DFT results

r2SCAN on HSE06 geometries predicts that a vacancy on the germanium sublattice (V_Ge) in zincblende SiGe (an ordered alloy, charge -2, spin 1, about D2d symmetry, nucleus: Si with 4 Ge at 2.40 to 2.41 Å, 4.19 Å from the atom with the most spin, mean of 8 alike) (remark: a lower, rearranged state exists; the state is in doubt; the isotropic part lacks core polarization) has a ²⁹Si isotropic hyperfine coupling constant of -6.93 MHz and an anisotropic ²⁹Si hyperfine constant b (A∥ = a + 2b) of -1.19 MHz. PBEsol on HSE06 geometries predicts that yttrium at an interstitial site (Y_i) in Si (charge 0, spin 3/2, about Td symmetry, nucleus: Si with 4 Si at 2.33 to 2.50 Å and 1 Y at 2.84 Å, 2.84 Å from the atom with the most spin, mean of 6 alike) (remark: the ground state is unsure; probably depends on the cell's size; the isotropic part lacks core polarization) has a ²⁹Si isotropic hyperfine coupling constant of 0.21 MHz and an anisotropic ²⁹Si hyperfine constant b (A∥ = a + 2b) of -2.19 MHz. r2SCAN on HSE06 geometries gives a carbon-on-nitrogen substitution (C_N) in Si2N2O [Cmc21, no. 36] (charge 0, spin 1/2, about C1 symmetry, nucleus: Si with 1 O at 1.62 Å, 2 N at 1.72 to 1.73 Å and 1 C at 1.81 Å, 1.81 Å from the atom with the most spin) (remark: the isotropic part lacks core polarization) a ²⁹Si isotropic hyperfine coupling constant of 35.4 MHz and an anisotropic ²⁹Si hyperfine constant b (A∥ = a + 2b) of -1.23 MHz. HSE06 predicts that the fluorine-phosphorus pair (F_O–P_Si) in alpha-quartz SiO2 [P3221, no. 154] (charge +1, spin 1/2, about C1 symmetry, nucleus: Si with 4 O at 1.59 to 1.68 Å, 2.97 Å from the atom with the most spin, mean of 2 alike) (remark: this charge is never the stable one; the isotropic part lacks core polarization) has a ²⁹Si isotropic hyperfine coupling constant of 2.93 MHz and an anisotropic ²⁹Si hyperfine constant b (A∥ = a + 2b) of 0.34 MHz. DD-PBE0 on HSE06 geometries gives C on Si's site next to O on N's site in beta-Si3N4 [P63/m] (charge -2, spin 1/2, on the N site with 3 Si at a mean 1.74 Å, about C1 symmetry, nucleus: Si with 1 O at 1.64 Å, 3 N at 1.75 to 2.08 Å and 1 C at 1.95 Å, 1.95 Å from the atom with the most spin) (remark: the isotropic part lacks core polarization) a ²⁹Si isotropic hyperfine coupling constant of 36.7 MHz and an anisotropic ²⁹Si hyperfine constant b (A∥ = a + 2b) of 1.63 MHz. DD-PBE0 on HSE06 geometries gives titanium at an interstitial site (Ti_i) in 4H-SiC (4H polytype, charge +1, spin 3/2, about C3v symmetry, nucleus: Si with 4 C at 1.88 to 1.89 Å, 3.68 Å from the atom with the most spin, mean of 3 alike) (remark: the isotropic part lacks core polarization) a ²⁹Si isotropic hyperfine coupling constant of -4.24 MHz and an anisotropic ²⁹Si hyperfine constant b (A∥ = a + 2b) of -0.42 MHz. r2SCAN on HSE06 geometries gives the silicon-oxygen pair (Si_Ga–O_i) in β-Ga2O3 [C2/m, no. 12] (charge 0, spin 1/2, on the Ga site with 4 O at a mean 1.84 Å, about C1 symmetry, nucleus: Si with 5 O at 1.69 to 1.76 Å, part of the defect, 1.7 Å from the atom with the most spin) (remark: this charge is never the stable one; the isotropic part lacks core polarization) a ²⁹Si isotropic hyperfine coupling constant of 33.0 MHz and an anisotropic ²⁹Si hyperfine constant b (A∥ = a + 2b) of -1.25 MHz.